Computed values

A complex of an O substitutional on As and a Zn substitutional on Ga in ZB GaAs (trigonal C_3v center, charge q = 0) was studied in HSE06 at r2SCAN's lattice, where its mean distance from O to 3 Ga neighbours (for the defect's O, 64-site cell, one k-point) equals 2.018 Å.